Calculated properties

Calculations on an O atom (bonded to 2 In and 2 Zn at 1.95 to 2.51 Å) in amorphous In-Zn mixed oxide with a molar In-to-Zn ratio of 1:2 (quenched structure 6, no defects) with LAK on r2SCAN geometries (remark: such values missed their lab check; a learned potential made the glass; the sign means little, as η is near 1) yield a quadrupole coupling C_Q of ¹⁷O of 2.67 MHz. With DFT (PBEsol), we obtain for Hf₀.₅Zr₀.₅O₂ in the tetragonal P42/nmc phase with 6.25% strontium and 12.5% niobium substitution on the cation sublattice (σ = 0, single SQS configuration, Hf₁₃Zr₁₃Nb₄Sr₂O₆₄) (remark: not checked against measurements; the tetragonal cell is distorted, and is tetragonal only on average) a computed band gap (counting any defect levels) of 3.26 eV. Calculations on the Si–Y complex (SiAl–YAl) in w-aluminum nitride (charge 0, spin 1/2, about C1 symmetry, nucleus: Al with 4 N at 1.86 to 1.96 Å, 2.97 Å from the atom with the most spin) with PBEsol on HSE06 geometries yield a quadrupole coupling eQVzz/h of ²⁷Al of 3.76 MHz and a net spin on the atom (in its Voronoi cell) of 0.094 electrons. With r2SCAN+rVV10, we obtain for a (111) rs-MgO/rs-CaO SL (3 + 1 cation planes per period, cell relaxed to zero stress, R3̄m) (remark: not checked against measurements) a computed band gap of 4.87 eV. Calculations on gaseous Sn(tBu)(NMe2)2 (name: (tert-butyl)bis(dimethylamido)tin) with G0W0@ωB97X-D3(BJ)//ωB97X-D3(BJ) (remark: not checked against measurements) yield a binding energy of occupied level 1 (counted from the highest, with levels of like energy grouped) of 6.8 eV, a binding energy of occupied level 2 (counted from the highest, with levels of like energy grouped) of 7.5 eV, a binding energy of occupied level 3 (counted from the highest, with levels of like energy grouped) of 8.0 eV, a binding energy of occupied level 4 (counted from the highest, with levels of like energy grouped) of 8.2 eV, a binding energy of occupied level 5 (counted from the highest, with levels of like energy grouped) of 8.9 eV and a binding energy of occupied level 6 (counted from the highest, with levels of like energy grouped) of 9.2 eV. Calculations on the Fe–Si complex (FeGa–SiGa) in beta-gallium(III) oxide (C2/m, monoclinic) (charge +1, spin 5/2, on the Ga site with 4 O at a mean 1.84 Å and the Ga site with 6 O at a mean 2.00 Å, about Cs symmetry, nucleus: O with 2 Ga at 1.84 Å and 1 Fe at 1.96 Å, 1.96 Å from the atom with the most spin) with r2SCAN on HSE06 geometries yield a quadrupole coupling eQVzz/h of ¹⁷O of 5.55 MHz and a net spin on the atom (in its Voronoi cell) of 0.133 electrons. With r2SCAN meta-GGA, we obtain for an O atom (bonded to 2 In and 2 Ga; 2.75 Å from the defect) at an O vacancy (charge 0; the missing O was bonded to 1 In and 2 Ga; nearest metals Ga at 1.5 Å, Ga at 1.8 Å, In at 2.9 Å, In at 2.9 Å and Zn at 3.2 Å) in amorphous In-Ga-Zn-O (In:Ga:Zn = 1:2:1) (remark: not checked against measurements; a learned potential made the glass; with the core hole its sign may differ) an initial-state O 1s binding-energy shift (relative to its element's mean in the defect-free film) of 0.33 eV and an initial-state O 1s binding-energy shift (relative to the same atom without the defect) of -0.02 eV. With HISS, we obtain for C on Si's site next to C on Si's site in β-Si3N4 (P63/m) (net spin 0 μB at charge -2 and 1 μB at charge -3, in a metastable form at charge -2) (remark: it has rearranged away from the named sites; one charge is never the lowest (negative U); one vibration describes it poorly; such values missed their lab check) a Huang Rhys factor (charge -2, from the geometry of charge -3) of 22, an effective phonon energy (charge -2, along the -2/-3 configuration coordinate) of 69 meV, a Huang Rhys factor (charge -3, from the geometry of charge -2) of 37 and an effective phonon energy (charge -3, along the -2/-3 configuration coordinate) of 61 meV. Calculations on an intermediate of the gas-phase ligand exchange Ti(N(CH3)2)4 + SiH2Cl2 → TiH(N(CH3)2)3 + SiHCl2N(CH3)2 (spin singlet, original and newly formed bonds coexisting) with PBE0-D3(BJ)//ωB97X-D3(BJ) (remark: not checked against measurements) yield an enthalpy at 298 K relative to the separated reactants of -18.5 kJ/mol. With RPBE//rev-vdW-DF2, we obtain for the decomposition of adsorbed NbBr₅ to adsorbed NbBr₄ and adsorbed Br on silicon-terminated NbSi₂(101̄2) with 13.7 preadsorbed silicon atoms per square nanometer (1.53 nm² surface supercell) (remark: the layer has a lower arrangement that the search missed; the barrier may be too high, as the path starts above the reactants' lowest state; the surface itself rearranges; the clean surface was searched harder than the layer) an energy of the transition state less that on the clean surface, both relative to the gas of 1.22 eV. With PBEsol ΔSCF on r2SCAN+rVV10 geometries, we obtain for a C atom (in a molecule with no bond to the surface; bonded to 2 H, N and C; one of 2 alike) of intact adsorbed SiH3(NEt2) on silanol-terminated SiO₂ (α-cristobalite, (101) face) with 4.9 single ≡Si–OH sites per nm² (at a coverage of 0.61/nm²) (remark: not checked against measurements) a core-level C 1s binding-energy shift (relative to C bonded to 2 H, N and C in gaseous SiH3(NEt2)) of -0.29 eV. Calculations on substitutional Cl on the Ni site at the coincidence-site-lattice interface between Si-terminated NiSi₂(111) and N-terminated TiN(111) (0.88 nm² of interface per solute atom, surface cell ratio 7:12, relative rotation 10.9°, residual TiN strain -2.8% / -2.8%) with DFT (PBEsol) (remark: the same calculation in r2SCAN missed its lab check; an idealized interface, with no sites tried inside the TiN; the fracture surfaces are metastable; the conductor would break within itself first) yield a Rice-Wang change in the work of separation per solute atom (negative if embrittling) (solute on the NiSi2 fracture surface) of -2.16 eV. With HISS, we obtain for C on N's site with added H near the interface of Si3N4 on the polar faces of GaN (1.4 Å into the GaN from interface 1, the Ga face, (0001), of GaN against Si3N4) (remark: one site in one model; shallow levels aren't counted; its depth differs with its charge) a stable charge across the gap of GaN of 0.00 e. Calculations on an O atom (bonded to 1 Ga and 3 Zn; 3.72 Å from the defect) at interstitial H (charge -1; as H on metal; nearest metals Ga at 1.6 Å, Zn at 1.8 Å, Ga at 3.0 Å, Ga at 3.1 Å and Ga at 3.2 Å) in amorphous Ga-Zn mixed oxide with a molar Ga-to-Zn ratio of 2:1 with LAK on r2SCAN geometries (remark: such values missed their lab check; a learned potential made the glass; usually not the lowest form at this charge; includes a lasting rearrangement of the glass; the sign means little, as η is near 1) yield a quadrupole coupling C_Q of ¹⁷O of -3.12 MHz. With HSE06 hybrid DFT, we obtain for the Al–La complex (AlHf–LaZr) in HZO (Pc, monoclinic) (polar orthorhombic phase, Hf and Zr in alternate (001) planes, charge -1, spin 1/2, about C1 symmetry, nucleus: Al with 5 O at 1.84 to 1.98 Å, part of the defect, 1.87 Å from the atom with the most spin) (remark: this charge is never the stable one; the isotropic part lacks core polarization) an isotropic ²⁷Al hyperfine coupling a of -10.4 MHz and an axial ²⁷Al hyperfine coupling b (A∥ = a + 2b) of 1.00 MHz. With ωB97M-V/SMD//B3LYP-D4, we obtain for the second transition state in the aqueous oxidation of the Si-Si bond of Si(OH)F-Si on an edge of a ten-atom cage cut from silicon and capped with H, as on a (100) face (a cluster model of silicon) by H2O2 with F⁻ (3 further explicit waters, etchant at 1 mol/L, its parts already together, multistep oxidation; at this point: Si-O forms, Si-Si breaks, O-O breaks and 3 H transfers) a Si-Si Wiberg bond order (bond to the leaving group) of 0.63, an intrinsic atomic orbital charge on the central Si of 1.31 e and an intrinsic atomic orbital charge on the leaving Si of -0.07 e.